Calculated properties

When HfTi2C2N(11-20) (P3m1) (4.7 Å thick) is calculated with DFT-HSE06, the density of states within about 0.2 eV of the Fermi level is 0.311 states/eV per atom.
We ran r²SCAN+rVV10 on the (111) surface of Mn2Rh6B (Fm-3m) (8.9 Å film) and found that its density of states within about 0.2 eV of the Fermi level is 0.812 states/eV per atom, its spin polarisation near the Fermi level is 14.93 % and its largest spin moment on one atom is 4.387 μB.
When LaCuRhGe2(100) (I-4m2) (8.4 Å thick) is calculated with DFT-r2SCAN, the density of states within about 0.2 eV of the Fermi level is 0.567 states/eV per atom.
We ran r²SCAN+SOC on Hf5Zr2N2 (C2/m) and found that its density of states within about 0.2 eV of the Fermi level is 0.835 states/eV per atom.
We ran BEEF-vdW on Pd4Cu3Al2 (P-3m1) and found that its density of states within about 0.2 eV of the Fermi level is 0.209 states/eV per atom.
When NiAl6 (R-3) is calculated with DFT-PBEsol, the density of states within about 0.2 eV of the Fermi level is 0.380 states/eV per atom.
We ran HISS+SOC on AuZn (P213) (remark: doubtful) and found that its density of states within about 0.2 eV of the Fermi level is 0.216 states/eV per atom.
We ran rVV10 on a (11-20) surface slab of Y3C2 (thickness t ≈ 7 Å) and found that its density of states within about 0.2 eV of the Fermi level is 0.481 states/eV per atom.
When Sr2PtIn6 (P-3m1) is calculated with DFT-r2SCAN (remark: doubtful), the density of states within about 0.2 eV of the Fermi level is 0.554 states/eV per atom.
When SrLa2P(11-20) (R3m) (4.1 Å thick) is calculated with r²SCAN+rVV10+SOC, the density of states within about 0.2 eV of the Fermi level is 1.565 states/eV per atom.
We ran DFT-r2SCAN on a (10-10) film of Zr8NO2 (about 12 Å thick (on the ordered crystal's own axes), with S for the outermost O) and found that its density of states within about 0.2 eV of the Fermi level is 0.823 states/eV per atom.
We ran DFT-r2SCAN on BaAuIn2Ge(100) (I4mm) (4.7 Å thick) and found that its density of states within about 0.2 eV of the Fermi level is 0.510 states/eV per atom.
When SrPt2In2(010) (C2/m) (8.8 Å thick) is calculated with DFT-r2SCAN, the density of states within about 0.2 eV of the Fermi level is 0.513 states/eV per atom.
We ran DFT-HSE06 on Pd2NiSb6(10-10) (P-31m) (17.2 Å thick) and found that its density of states within about 0.2 eV of the Fermi level is 0.426 states/eV per atom.
When the (010) surface of Ca2AuGa (Amm2) (8.2 Å film) is calculated with DFT-PBEsol, the density of states within about 0.2 eV of the Fermi level is 0.888 states/eV per atom.
When an ultrathin sheet of Co2NiTe6 (P-31m) (number of layers: 2) is calculated with r²SCAN+rVV10, the density of states within about 0.2 eV of the Fermi level is 0.380 states/eV per atom.